Computed values

When Mo$_2$WSi [P4$_2$/mmc] is calculated with vdW-DF-cx, the E$_{form}$ is -0.25 eV/atom.